1. Ca5InGa2 (Fmmm), neutral In-on-Ca antisite (14-fold site), 32-atom cell, from the pure elements: PET-OMat-S (machine-learned potential) defect formation energy -0.10 eV
2. monoclinic Ge10Si5C (Pm), neutral Si antisite on the C site, 64-atom host supercell, chemical potentials taken from the elemental phases: r²SCAN defect formation energy -2.83 eV
3. hexagonal Zr4GaSnC2 (P-6m2), neutral Sn antisite on the Ga site, 32-atom host supercell, chemical potentials taken from the elemental phases: MACE-MPA-0 (machine-learned potential) defect formation energy -0.20 eV
4. tetragonal MgAuCu2 (P4/mmm), neutral Mg antisite on the Au site, 32-atom host supercell, chemical potentials taken from the elemental phases: HSE (remark: doubtful: it includes the strain energy of another functional's geometry) defect formation energy 0.88 eV
5. triclinic Ca3Ag4Al7 (P-1), neutral Ca vacancy (17-fold site), 28-atom host supercell, chemical potentials taken from the elemental phases: SevenNet-l3i5 (machine-learned potential) defect formation energy 2.25 eV
6. TaRhNi4 (F-43m), neutral Ni vacancy, 24-atom cell, from the pure elements: HSE (remark: doubtful: it includes the strain energy of another functional's geometry) defect formation energy 1.34 eV
7. trigonal Pt2AgTe3 (P-3m1), neutral Te antisite on the Pt site (next to 2 Ag and 4 Te), 36-atom host supercell, chemical potentials taken from the elemental phases: GGA-PBEsol defect formation energy 1.02 eV
8. tetragonal ZnGa3Al12 (P4/mmm), neutral N at an interstitial site, 32-atom host supercell, chemical potentials taken from the elemental phases: HSE (remark: doubtful: it includes the strain energy of another functional's geometry) defect formation energy -0.25 eV
9. cubic RuCoAl (F-43m), neutral Al antisite on the Ru site, 24-atom host supercell, chemical potentials taken from the elemental phases: rMS-RPBEl (remark: doubtful: it includes the strain energy of another functional's geometry) defect formation energy 0.62 eV
10. monoclinic TaPt4 (C2/m), neutral Ta vacancy, 30-atom supercell, Pt-rich conditions: GGA-PBEsol (remark: doubtful: it relaxed to a cell whose proportions differ from the given one's by over 8%) defect formation energy 1.76 eV
11. tetragonal CsRbCa2Bi2 (P4mm), neutral Ca vacancy, 24-atom host supercell, chemical potentials taken from the elemental phases: r²SCAN defect formation energy 3.55 eV
12. tetragonal NbRuNiAl (I-4m2), neutral Al antisite on the Ni site, 32-atom host supercell, chemical potentials taken from the elemental phases: r²SCAN defect formation energy 0.20 eV
13. monoclinic RuAgO4 (C2/c), neutral Ru vacancy, 24-atom host supercell, chemical potentials taken from the elemental phases: TM (remark: doubtful: it includes the strain energy of another functional's geometry) defect formation energy 9.08 eV
14. cubic CaLu2O4 (Fd-3m), neutral Ca antisite on the Lu site, 28-atom host supercell, chemical potentials taken from the elemental phases: MACE-MPA-0 (machine-learned potential) defect formation energy 2.94 eV
15. tetragonal Ba5Ge2Bi (I4/mcm), neutral Ba vacancy (14-fold site), 32-atom host supercell, chemical potentials taken from the elemental phases: r²SCAN defect formation energy 0.50 eV
16. tetragonal TiRuAgAl (I-4m2), neutral Ru antisite on the Ag site, 36-atom host supercell, chemical potentials taken from the elemental phases: GGA-PBEsol defect formation energy -1.72 eV